[r2SCAN molecular dynamics] fluorine-modified silicon (100) (starting surface: clean, p(2×2) asymmetric dimers, amount added: 10.2 atoms/nm²), recoil ejection of SiF2 from the surface, single trajectory, recoil energy 5.413 eV, whole SiF2 group kicked along the outward surface normal, 2 Si–Si bonds to the surface, group's Si atom 1.49 Å below the topmost atom, 1.18 nm² cell, 0 K: magnetic moment within the SiF2's atomic spheres (at 14.33 fs) = 0.00 μB, magnetic moment within the SiF2's atomic spheres (at 28.68 fs) = 0.00 μB, magnetic moment within the SiF2's atomic spheres (at 48.59 fs) = 0.00 μB, magnetic moment within the SiF2's atomic spheres (at 87.82 fs) = 0.20 μB, magnetic moment within the SiF2's atomic spheres (at 149.93 fs) = 0.00 μB, magnetic moment within the SiF2's atomic spheres (at 198.97 fs) = 0.00 μB